DFT results

## NH2/NH-terminated amorphous Si3N4 (4.3 NH2/nm², 4.3 NH/nm²), reaction Hhfac → C5HO2F6* + H* (Hhfac = hexafluoroacetylacetone (enol)), supercell area 1.16 nm², p_gas = 10 Pa
transition-state theory on optB88-vdW//r2SCAN+rVV10 results
remark: r2SCAN+rVV10 missed its lab check on sticking probabilities; its edge-sharing tetrahedra may be unusually reactive; no saddle was found; one patch of a glass that a learned potential made; the slab has a lower form
log10 of the forward turnover frequency in s⁻¹ at 250 °C, neglecting the reverse reaction: 4.2

## bare Cu(111), reaction [C5H7O2]* + Hf(NMe2)4 → NMe2* + [C5H7O2]Hf(NMe2)3* (Hf(NMe2)4 = tetrakis(dimethylamido)hafnium) at a full inhibitor layer of acetylacetone (enol) (bound by Hacac → C5H7O2* + ½ H2; 2.7 per nm²), less one molecule per cell,, 1.48 nm² cell, gas at 10 Pa
transition-state theory on optB88-vdW//r2SCAN+rVV10 results
remark: not checked against measurements; from a constrained structure, not a true saddle; with estimated vibrations
log10 of the forward turnover frequency in s⁻¹ at 250 °C, neglecting the reverse reaction: 4.1

## amorphous HfO2 with 6.7 OH per nm², reaction PhPO3H2 → C6H6O3P* + H* (by O-H scission; PhPO3H2 = phenylphosphonic acid), 1.19 nm² cell, gas at 10 Pa
transition-state theory on ωB97M-V//r2SCAN+rVV10 results
remark: r2SCAN+rVV10 missed its lab check on sticking probabilities; no saddle was found; one patch of a glass that a learned potential made
log10 of the forward turnover frequency in s⁻¹ at 250 °C, neglecting the reverse reaction: 4.3

## bare Ta(110), reaction MoCl5 → MoCl4* + Cl*, 1.23 nm² cell, gas at 10 Pa
transition-state theory on rev-vdW-DF2//r2SCAN+rVV10 results
remark: this method missed its lab check on sticking probabilities; a lower, reacted state exists; no saddle was found; the path is probably at a poor site
log10 of the forward turnover frequency in s⁻¹ at 250 °C, neglecting the reverse reaction: 4.1

## bare Co(0001), reaction AlMe3 → AlMe2* + Me* (AlMe3 = trimethylaluminium), 0.84 nm² cell, gas at 10 Pa
transition-state theory on r2SCAN+rVV10 results
remark: this method missed its lab check on sticking probabilities; a lower, reacted state exists; no saddle was found; the adsorbed molecule has a nearly broken bond
log10 of the forward turnover frequency in s⁻¹ at 250 °C, neglecting the reverse reaction: 4.4

## amorphous WO3 with an OH density of 4.1 nm⁻², as a model of native W oxide, reaction pyridine → C5H5N(H)* (in which the surface's O-H bond parts, with what it took from the surface in brackets), supercell area 1.46 nm², p_gas = 10 Pa
transition-state theory on r2SCAN+rVV10 results
remark: this method missed its lab check on sticking probabilities; no saddle was found; one patch of a glass that a learned potential made
log10 of the forward turnover frequency in s⁻¹ at 250 °C, neglecting the reverse reaction: 4.4

## bare TiN(100), reaction MoCl5 → MoCl4* + Cl* at a full inhibitor layer of thiophene (bound by thiophene → C4H3S* + ½ H2; 3.9 per nm²), 1.78 nm² cell, gas at 10 Pa
transition-state theory on optB88-vdW//r2SCAN+rVV10 results
remark: not checked against measurements; no saddle was found; the products lie above the transition state; with estimated vibrations
log10 of the forward turnover frequency in s⁻¹ at 400 °C, neglecting the reverse reaction: 4.1

## OH-terminated amorphous TiO2 (4.1 OH nm⁻²), reaction pyridine → C5H5N(H)* (in which the surface's O-H bond parts, with what it took from the surface in brackets), supercell area 1.46 nm², p_gas = 10 Pa
transition-state theory on rev-vdW-DF2//r2SCAN+rVV10 results
remark: this method missed its lab check on sticking probabilities; no saddle was found; one patch of a glass that a learned potential made
log10 of the forward turnover frequency in s⁻¹ at 250 °C, neglecting the reverse reaction: 4.4

## OH-terminated amorphous SiO2 (4.1 OH nm⁻²), reaction O-H* + Mo(C6H6)2 → O-Mo(C6H6)(C6H6·H)* at a full inhibitor layer of (dimethylamino)trimethylsilane (bound by SiMe3(NMe2) + H* → SiC3H9* + C2H7N; 2.8 per nm²), supercell area 1.45 nm², p_gas = 10 Pa
transition-state theory on r2SCAN+rVV10 results
remark: not checked against measurements; a spectator ligand has slipped on or left its metal; a structure isn't fully relaxed; one patch of a glass that a learned potential made; the slab has a lower form; with estimated vibrations
log10 of the forward turnover frequency in s⁻¹ at 250 °C, neglecting the reverse reaction: -27.1

## Si0.5Ge0.5(100)-p(2×2) (bare surface, buckled dimers), reaction BCl3 → BCl2* + Cl*, supercell area 1.22 nm², p_gas = 10 Pa
transition-state theory on HSE06-D3(BJ)//r2SCAN+rVV10 results
remark: r2SCAN+rVV10 missed its lab check on sticking probabilities; no saddle was found; one random arrangement of the alloy
log10 of the forward turnover frequency in s⁻¹ at 250 °C, neglecting the reverse reaction: 4.3

## unpassivated, adsorbate-free p(2x2) Si(100) with asymmetric surface dimers, reaction BCl3 → BCl2* + Cl*, supercell area 1.18 nm², p_gas = 10 Pa
transition-state theory on r2SCAN+rVV10 results
remark: this method missed its lab check on sticking probabilities; no saddle was found
log10 of the forward turnover frequency in s⁻¹ at 250 °C, neglecting the reverse reaction: 4.3

## clean ruthenium (0001) surface, reaction HfI4 → HfI3* + I* at a full inhibitor layer of acetylacetone (enol) (bound by Hacac → C5H7O2* + ½ H2; 2.5 per nm²), supercell area 1.57 nm², p_gas = 10 Pa
transition-state theory on rev-vdW-DF2//r2SCAN+rVV10 results
remark: not checked against measurements; from a constrained structure, not a true saddle; the inhibitors move aside, over an unknown barrier; with estimated vibrations
log10 of the forward turnover frequency in s⁻¹ at 250 °C, neglecting the reverse reaction: 3.9

## amorphous MoO3 with 4.1 OH per nm² (a model of molybdenum's native oxide), reaction pyridine → C5H5N(H)* (in which the surface's O-H bond parts, with what it took from the surface in brackets), 1.46 nm² cell, gas at 10 Pa
transition-state theory on r2SCAN+rVV10 results
remark: this method missed its lab check on sticking probabilities; no saddle was found; one patch of a glass that a learned potential made
log10 of the forward turnover frequency in s⁻¹ at 250 °C, neglecting the reverse reaction: 4.4

## bare C54-TiSi2(001), reaction C2H3O2* → C2H3O* + O* at a full inhibitor layer of acetic acid (bound by AcOH → C2H3O2* + H*; 3.2 per nm²), 1.57 nm² cell
transition-state theory on rev-vdW-DF2//r2SCAN+rVV10 results
remark: r2SCAN+rVV10 missed its lab check on layers' densities and losses; no saddle was found; the slab has a lower form
log10 of the forward turnover frequency in s⁻¹ at 250 °C, neglecting the reverse reaction: 11.9

## bare Mo(110), reaction Mo(cht)(CO)3 → Mo(cht)(CO)2* + CO* (Mo(cht)(CO)3 = tricarbonyl(cycloheptatriene)molybdenum) at a full inhibitor layer of acetylacetone (enol) (bound by Hacac → C5H7O2* + ½ H2; 3.3 per nm²), less one molecule per cell,, 1.54 nm² cell, gas at 10 Pa
transition-state theory on r2SCAN+rVV10 results
remark: not checked against measurements; a higher saddle may lie on the way; no saddle was found; the products lie above the transition state; with estimated vibrations
log10 of the forward turnover frequency in s⁻¹ at 250 °C, neglecting the reverse reaction: 4.1

## bare W(110), reaction MoCl5 → MoCl4* + Cl* at a full inhibitor layer of diethyl sulfide (bound by Et2S → C2H5S* + C2H5*; 2.7 per nm²), less one molecule per cell,, 1.48 nm² cell, gas at 10 Pa
transition-state theory on rev-vdW-DF2//r2SCAN+rVV10 results
remark: not checked against measurements; no saddle was found; the inhibitors move aside, over an unknown barrier; the products lie above the transition state; with estimated vibrations
log10 of the forward turnover frequency in s⁻¹ at 400 °C, neglecting the reverse reaction: 4.1